HfSnO₄ [P2/c, #13] was studied in HSE06, where its volume equals 12.1 Å³/atom.